DFT results

DD-PBE0 gives V_O in amorphous In-Nb-O (In:Nb = 5:1 at. ratio) (site-averaged, Fermi level at the conduction band minimum (n-type limit), ½O$_{2}$ reference) (remark: a learned potential made the glass; not checked against measurements; single trapped electrons weren't searched, and may be lower in hybrids) a ΔE$_{f}$ (charge +2) of 3.60 eV. HISS predicts that a Ge vacancy near the interface of pseudomorphic Si on Si0.75Ge0.25(001) (7.5 Å deep on the Si$_{0.75}$Ge$_{0.25}$ side of interface 1, site with 2 Ge and 2 Si bonds, E$_{F}$ = E$_{VBM}$(Si$_{0.75}$Ge$_{0.25}$), μ from Ge) (remark: one site in one model; includes a wider rearrangement of the stack; not checked against measurements) has a ΔE$_{f}$, charge state +2 of 3.89 eV, a ΔE$_{f}$, charge state +1 of 3.91 eV, a ΔE$_{f}$, charge state 0 of 4.26 eV and a ΔE$_{f}$, charge state -1 of 4.91 eV. HISS predicts that an N vacancy near the interface of Si3N4 on GaN(1-100) (3.5 Å into the amorphous Si3N4 from interface 2, at a site bonded to 3 Si, Fermi level at the VBM of GaN, against N2 molecules) (remark: one site in one model; the defect moves or rebonds away from this site; not checked against measurements) has a ΔE$_{f}$, charge state -1 of 8.49 eV. RPBE//rev-vdW-DF2 gives the IrF$_{2}$ adsorbate on Ir(100) (remark: the same calculation in rev-vdW-DF2 missed its lab check; some starts fell apart, so it may be short-lived) a formation energy w.r.t. Ir(s) + HF(g) + H$_{2}$(g) of 0.67 eV. HSE predicts that Ga on Al's site near the interface of Al2O3 on cation-terminated In0.5Ga0.5As(001) (3.3 Å into the amorphous Al2O3 from interface 2, the lower cation-terminated (001) face of In0.5Ga0.5As against Al2O3, at a site bonded to 5 O, Fermi level at the VBM of In0.5Ga0.5As, against α-Ga and fcc Al) (remark: one site in one model; includes a wider rearrangement of the stack; a hybrid's energy for a metal is a doubtful reference; not checked against measurements) has a ΔE$_{f}$, charge state 0 of 2.33 eV. optB88-vdW//rev-vdW-DF2 gives Si adatom on Rh(211) precovered with 3.7 Si atoms per nm² (in-plane cell area 1.07 nm²) (remark: the same calculation in rev-vdW-DF2 missed its lab check on clean surfaces) a reaction energy of formation from gaseous SiH$_{4}$ and gaseous H$_{2}$ of -1.58 eV and an adsorption energy relative to that on the clean surface (positive = destabilized) of 0.71 eV. r²SCAN+rVV10//rev-vdW-DF2 gives AlH(iPr-amd) adsorbed on Al/Cu-terminated θ-CuAl2(101) (iPr-amd: N,N'-diisopropylacetamidinate) (remark: the same calculation in rev-vdW-DF2 missed its lab check) an E$_{f}$ (vs. Al(s), CH$_{4}$(g), NH$_{3}$(g), H$_{2}$(g)) of 5.54 eV. optB88-vdW//rev-vdW-DF2 gives cyclo[C(CHCH$_{2}$)CHCHCHCH] species on mixed Ni/Si-terminated NiSi(010) (indexed in the b < a < c cell) (remark: the same calculation in rev-vdW-DF2 missed its lab check) a reaction energy of formation from gaseous CH$_{4}$ and gaseous H$_{2}$ of 5.65 eV. r²SCAN+rVV10//rev-vdW-DF2 gives C$_{2}$H$_{5}$ on CO-precovered Ru(0001) (9.8 CO/nm²) (in-plane cell area 1.02 nm²) (remark: the same calculation in rev-vdW-DF2 missed its lab check on clean surfaces) a reaction energy of formation from gaseous CH$_{4}$ and gaseous H$_{2}$ of 0.92 eV and an adsorption energy relative to that on the clean surface (positive = destabilized) of 0.20 eV. RPBE//rev-vdW-DF2 gives adsorbed CH$_{2}$OH on Mo(321) with preadsorbed I at 6.3 atoms/nm² (in-plane cell area 1.11 nm²) (remark: the same calculation in rev-vdW-DF2 missed its lab check on clean surfaces) a ΔE$_{f}$ (vs. CH$_{4}$(g), H$_{2}$O(g), H$_{2}$(g)) of 2.04 eV and an adsorption energy relative to that on the clean surface (positive = destabilized) of 1.06 eV. rev-vdW-DF2 gives Ta(CH$_{3}$O)$_{5}$(NH) adsorbed on the N-terminated (10$\bar{1}$1) surface of ε-TaN (remark: this method missed its lab check) a formation energy referenced to solid Ta and gas-phase CH$_{4}$, H$_{2}$O, NH$_{3}$ and H$_{2}$ of -3.27 eV. HISS predicts that a V_Ge center in the near-interface region of SiO$_{2}$-on-Si$_{0.75}$Ge$_{0.25}$(110) with Si$_{0.75}$Ge$_{0.25}$ strained in plane to Si (8.7 Å deep on the Si$_{0.75}$Ge$_{0.25}$ side of interface 1, site with 2 Ge and 2 Si bonds, E$_{F}$ = E$_{VBM}$(Si$_{0.75}$Ge$_{0.25}$), μ from Ge) (remark: one site in one model; not checked against measurements) has a ΔE$_{f}$, charge state +2 of 4.31 eV, a ΔE$_{f}$, charge state +1 of 4.14 eV, a ΔE$_{f}$, charge state 0 of 4.22 eV, a ΔE$_{f}$, charge state -1 of 4.89 eV, a ΔE$_{f}$, charge state -2 of 6.08 eV and a ΔE$_{f}$, charge state -3 of 7.54 eV.